Simulation summary

At the B3LYP-D4/C-PCM with no outer waters level, aqueous-phase [Co(C2H2N3)(C2H3N3)(H2O)4]+ (octahedral, quartet, ligand bound by 2 ring N, protonated at ring N; ligand, in any protonation state: 1,2,4-triazole) shows a shortest bond length from Co to the ligand's ring N of 2.061 Å, a longest bond length from Co to the ligand's ring N of 2.106 Å, a min. Co–water bond length of 2.162 angstrom and a longest Co–O(H2O) bond of 2.190 angstrom.